Simulation summary

Calculations on tricarbonyl(trimethylenemethane)ruthenium adsorbed on a full inhibitor layer of (dimethylamino)trimethylsilane (bound by SiMe3(NMe2) + H* → SiC3H9* + C2H7N; 2.5 per nm²) on amorphous Si2N2O surface terminated with 1.7 NH2, 3.4 OH and 3.4 NH groups per nm² (1.18 nm² surface unit cell, gas-phase pressure of 10 Pa) with transition-state theory on HSE06-D3(BJ)//r2SCAN+rVV10 (remark: not checked against measurements; one patch of a glass that a learned potential made; the slab has a lower form; with estimated vibrations) yield a log10 of the equilibrium site occupancy (fraction of sites) by the intact molecule at 250 °C, neglecting reactions of -10.0.
Calculations on dicarbonyl(cyclopentadienyl)(ethyl)ruthenium adsorbed on a full inhibitor layer of aniline (bound by aniline → C6H6N* + ½ H2; 1.9 per nm²), less one molecule per cell, on clean (0001) facet of Ru (1.57 nm² surface unit cell, gas-phase pressure of 10 Pa) with transition-state theory on rev-vdW-DF2//r2SCAN+rVV10 (remark: not checked against measurements; with estimated vibrations) yield a log10 of the equilibrium site occupancy (fraction of sites) by the intact molecule at 250 °C, neglecting reactions of 0.0.
With transition-state theory on rev-vdW-DF2//r2SCAN+rVV10, we obtain for diethyl disulfide adsorbed on amorphous Si3N4 with 4.3×10¹⁴ cm⁻² NH2 and 4.3×10¹⁴ cm⁻² NH (1.16 nm² surface unit cell, gas-phase pressure of 10 Pa) (remark: not checked against measurements; one patch of a glass that a learned potential made; the slab has a lower form) a log10 of the equilibrium site occupancy (fraction of sites) by the intact molecule at 250 °C, neglecting reactions of -7.4.
Calculations on hexanethiol adsorbed on amorphous HfO2 surface with an OH density of 6.7 nm⁻² (1.19 nm² surface unit cell, gas-phase pressure of 10 Pa) with transition-state theory on r2SCAN+rVV10 (remark: not checked against measurements; one patch of a glass that a learned potential made) yield a log10 of the equilibrium site occupancy (fraction of sites) by the intact molecule at 250 °C, neglecting reactions of -2.9.
Calculations on HfCl4 adsorbed on a full inhibitor layer of acetic acid (bound by AcOH → C2H3O2* + ½ H2; 6.7 per nm²) on clean (111) facet of Cu (1.48 nm² surface unit cell, gas-phase pressure of 10 Pa) with transition-state theory on r2SCAN+rVV10 (remark: not checked against measurements; the inhibitors move aside, over an unknown barrier; with estimated vibrations) yield a log10 of the equilibrium site occupancy (fraction of sites) by the intact molecule at 250 °C, neglecting reactions of -2.8.
Calculations on butanethiol adsorbed on OH-terminated wurtzite ZnO(0001) with a bridging hydroxyl density of 5.6 nm⁻² (1.08 nm² surface unit cell, gas-phase pressure of 10 Pa) with transition-state theory on optB88-vdW//r2SCAN+rVV10 (remark: not checked against measurements; includes a rearrangement of the surface; the polar slab has an unscreened field) yield a log10 of the equilibrium site occupancy (fraction of sites) by the intact molecule at 250 °C, neglecting reactions of -5.6.
Calculations on H2 adsorbed on amorphous TiO2 with 4.1 OH per nm², carrying the product of O-H* + MoF6 → O-MoF5* + HF (with that O pulled off the surface in the product's settled form) (1.46 nm² surface unit cell, gas-phase pressure of 10 Pa) with transition-state theory on rev-vdW-DF2//r2SCAN+rVV10 (remark: not checked against measurements; one patch of a glass that a learned potential made; the precursor's own reaction is doubtful; the reference surface relaxed to a lower form) yield a log10 of the equilibrium site occupancy (fraction of sites) by the intact molecule at 250 °C, neglecting reactions of -6.9.
With transition-state theory on r2SCAN+rVV10, we obtain for SnCl4 adsorbed on Ge(100)-(2×1), with one H on each dimer atom (1.28 nm² cell, gas at 10 Pa) (remark: not checked against measurements) a log10 of the equilibrium site occupancy (fraction of sites) by the intact molecule at 250 °C, neglecting reactions of -8.6.
With transition-state theory on HSE06-D3(BJ)//r2SCAN+rVV10, we obtain for hexamethyldisilazane adsorbed on amorphous SiO2 surface with an OH density of 4.1 nm⁻² (1.45 nm² surface unit cell, gas-phase pressure of 10 Pa) (remark: not checked against measurements; one patch of a glass that a learned potential made; the reference surface relaxed to a lower form; the slab has a lower form) a log10 of the equilibrium site occupancy (fraction of sites) by the intact molecule at 250 °C, neglecting reactions of -3.2.
With transition-state theory on rev-vdW-DF2//r2SCAN+rVV10, we obtain for tris(dimethylamino)silane adsorbed on bare W(110) (1.13 nm² cell, gas at 10 Pa) (remark: this method missed its lab check on desorption) a log10 of the equilibrium site occupancy (fraction of sites) by the intact molecule at 250 °C, neglecting reactions of -0.2.
With transition-state theory on rev-vdW-DF2//r2SCAN+rVV10, we obtain for MoCl5 adsorbed on a full inhibitor layer of trimethoxy(phenyl)silane (bound by SiPh(OMe)3 → SiC9H13O3* + ½ H2; 1.3 per nm²) on clean (110) facet of Mo (1.54 nm² surface unit cell, gas-phase pressure of 10 Pa) (remark: not checked against measurements; with estimated vibrations) a log10 of the equilibrium site occupancy (fraction of sites) by the intact molecule at 400 °C, neglecting reactions of 0.0.
Calculations on MoCl5 adsorbed on a full inhibitor layer of benzotriazole (bound by benzotriazole → C6H4N3* + ½ H2; 5.0 per nm²) on bare TiN(100) (1.78 nm² cell, gas at 10 Pa) with transition-state theory on r2SCAN+rVV10 (remark: not checked against measurements; its electronic state is in doubt; the adsorbed precursor is ionized, so this holds only at about one per cell; with estimated vibrations) yield a log10 of the equilibrium site occupancy (fraction of sites) by the intact molecule at 400 °C, neglecting reactions of -4.5.
With transition-state theory on r2SCAN+rVV10, we obtain for aniline adsorbed on clean (0001) facet of Co (0.84 nm² surface unit cell, gas-phase pressure of 10 Pa) a log10 of the equilibrium site occupancy (fraction of sites) by the intact molecule at 250 °C, neglecting reactions of 0.0.
Calculations on FC6H4NH2 adsorbed on amorphous Al2O3 surface with an OH density of 7.2 nm⁻² (1.11 nm² surface unit cell, gas-phase pressure of 10 Pa) with transition-state theory on optB88-vdW//r2SCAN+rVV10 (remark: not checked against measurements; one patch of a glass that a learned potential made; the slab has a lower form) yield a log10 of the equilibrium site occupancy (fraction of sites) by the intact molecule at 250 °C, neglecting reactions of -0.8.
Calculations on HfCl4 adsorbed on a full inhibitor layer of butylphosphonic acid (bound by BuPO3H2 + OH* → PC4H10O3* + H2O; 5.6 per nm²), less one molecule per cell, on Cu2O(100) with a bridging OH density of 5.6 nm⁻², as a model of the native oxide on Cu (1.43 nm² surface unit cell, gas-phase pressure of 10 Pa) with transition-state theory on optB88-vdW//r2SCAN+rVV10 (remark: not checked against measurements; the adsorbed precursor has a lower state, perhaps behind a barrier; the reference layer relaxed to a lower form; with estimated vibrations) yield a log10 of the equilibrium site occupancy (fraction of sites) by the intact molecule at 250 °C, neglecting reactions of -6.8.
With transition-state theory on r2SCAN+rVV10, we obtain for butylphosphonic acid adsorbed on amorphous Ta2O5 surface with an OH density of 4.7 nm⁻² (1.27 nm² surface unit cell, gas-phase pressure of 10 Pa) (remark: not checked against measurements; one patch of a glass that a learned potential made; the slab has a lower form) a log10 of the equilibrium site occupancy (fraction of sites) by the intact molecule at 250 °C, neglecting reactions of 0.0.